PW91 gives TiMoN2 (P-3m1) an average Fermi velocity of 3.672 10⁵ m/s. rSCAN predicts that BiSnCuCo (P3m1, No. 156) (remark: doubtful) has an average Fermi velocity of 5.161 10⁵ m/s. PBEsol gives Cu3Au-type PdCu₃ (remark: doubtful) an average Fermi velocity of 6.226 10⁵ m/s. PBE predicts that NbN (Fm-3m) has an average Fermi velocity of 8.258 10⁵ m/s. r2SCAN gives 4H hexagonal Ag (input structure in space group P63/mmc) (remark: doubtful) an average Fermi velocity of 14.50 10⁵ m/s. PBE predicts that L1₁-ordered CuPt has an average Fermi velocity of 7.351 10⁵ m/s. PBE predicts that IrRu₃ (Pmm2, No. 25) ((001) biaxial strain, ε∥ = +4.5%, ε⊥ = 0) (remark: doubtful) has an average Fermi velocity of 4.721 10⁵ m/s. PBE gives InBSb₂ (Cm, No. 8) (remark: doubtful) an average Fermi velocity of 6.515 10⁵ m/s. PBEsol gives α-Al (remark: doubtful) an average Fermi velocity of 14.16 10⁵ m/s. PBE+D4 gives B1 AgF an average Fermi velocity of 2.043 10⁵ m/s. WC predicts that MgAg (R3̄m, No. 166) (remark: doubtful) has an average Fermi velocity of 11.19 10⁵ m/s. LDA (VWN) predicts that TiTaSi₂ (Cmmm, No. 65) (lattice parameters set to ZrTiSi₂ values) (remark: doubtful) has an average Fermi velocity of 4.017 10⁵ m/s.